Crystal	Space group	Theory	Remark	Energy of mixing from Ag2PbO2 and Ag2SrO2 in the C2/c structure [meV/atom]
silver strontium lead oxide Ag4SrPbO4	C2	GGA-PBEsol	doubtful: the cell and its end members may not have kept one structure	0.349